According to PET-OMat-S (machine-learned potential), monoclinic MnFe4Pt2Pd3 (Pm) has a softest optical mode frequency at q = 0 (negative if unstable) of 72.69 cm-1.
At the r2SCAN level, ZrSiC2 (P3m1) (-0.8% biaxial strain in the (0001) plane) shows a softest optical mode frequency at q = 0 (negative if unstable) of -35.94 cm-1.
At the r2SCAN+rVV10 level, hexagonal GST-147 (P-3m1) ((0001) in-plane biaxial strain of +2.4%) shows a softest optical mode frequency at q = 0 (negative if unstable) of -39.83 cm-1.
At the GFN1-xTB (tight binding) level, tetragonal CoNiSi4 (P4/mmm) ((001) in-plane biaxial strain of +1%) shows a softest optical mode frequency at q = 0 (negative if unstable) of -47.45 cm-1.
According to SevenNet-0 (machine-learned potential), trigonal Zr2NbO6 (P-3m1) has a softest optical mode frequency at q = 0 (negative if unstable) of 102.1 cm-1.
At the MACE-MPA-0 (machine-learned potential) level, Hf2Si2SeS (P4mm) (+1% uniaxial strain along [001]) shows a softest optical mode frequency at q = 0 (negative if unstable) of 91.19 cm-1.
At the PBEsol level, indium nitride (+3.6% shear deformation between [0001] and [1-100]) shows a softest optical mode frequency at q = 0 (negative if unstable) of 83.39 cm-1.
At the vdW-DF-C09 level, 1T-niobium ditelluride (P-3m1) ((0001) in-plane biaxial strain of -3%) shows a softest optical mode frequency at q = 0 (negative if unstable) of 109.7 cm-1.
At the MACE-MPA-0 (machine-learned potential) level, orthorhombic B3Al3P5As (Pmm2) shows a softest optical mode frequency at q = 0 (negative if unstable) of 76.18 cm-1.
According to PBEsol, trigonal LaAl2Ge2 (P-3m1) ((0001) in-plane biaxial strain of +0.75%) has a softest optical mode frequency at q = 0 (negative if unstable) of 99.38 cm-1.
At the PBEsol level, monoclinic YScAl2N4 (C2/m) shows a softest optical mode frequency at q = 0 (negative if unstable) of 187.7 cm-1, a one-third of the trace of the high-frequency dielectric tensor of 8.180 and a directionally averaged long-wavelength refractive index of 2.860.
At the PBEsol level, trigonal ordered Ga0.5Sc0.5N (P3m1) (in the unit cell of GaAlN2) shows a softest optical mode frequency at q = 0 (negative if unstable) of 113.3 cm-1.
At the PBE level, cubic calcium sulfate (F-43m) (uniaxially strained by +2% along [111]) shows a softest optical mode frequency at q = 0 (negative if unstable) of -30.01 cm-1, a one-third of the trace of the high-frequency dielectric tensor of 1.833, a directionally averaged long-wavelength refractive index of 1.354 and a birefringence (ne − no) of 0.003. In experiments on unstrained CaSO4 (anhydrite, Cmcm), the electronic permittivity is 2.5 (polycrystal, optical frequencies), the refractive index is 1.59 (powder, pigment, mean index) and the size of the birefringence is 0.043 (single crystal, at 589 nm).
At the r2SCAN level, rhombohedral AlBNSb (R3m) shows a softest optical mode frequency at q = 0 (negative if unstable) of 89.69 cm-1.
According to bond-order (force field), trigonal ordered CdSe0.25Te0.75 (P3m1) has a softest optical mode frequency at q = 0 (negative if unstable) of 33.96 cm-1.
According to PBE+D3(BJ), tetragonal tungsten diarsenide (I4/mmm) has a softest optical mode frequency at q = 0 (negative if unstable) of 143.2 cm-1.